First-principles data

compound  space group  theory  total magnetic moment per atom [μB per atom]
cubic PdCs$_{2}$F$_{6}$  Fm$\bar{3}$m  DFT-r2SCAN  0.0
Cs2Ti2O5  C2/m  DFT-r2SCAN  0.0
tetragonal Al$_{2}$AuSrGe  I4mm  DFT-r2SCAN  0.0
tetragonal SrLi$_{2}$GeS$_{4}$  I$\bar{4}$2m  DFT-r2SCAN  0.0
cubic Cr$_{2}$RbF$_{6}$  Fm$\bar{3}$m  DFT-r2SCAN  0.8
MoKrI3  P-31m  r2SCAN+rVV10  0.0
Tc3Ge3As4  R-3m  r2SCAN+rVV10  0.0
tetragonal Mn$_{2}$SiO$_{4}$  P$\bar{4}$2m  DFT-r2SCAN  0.0